3C-SiC (F-43m), Se on C's site, charge +1, 1 unpaired electron by r2SCAN => Se–Si distance to the 4 nearest Si neighbors 2.26 Å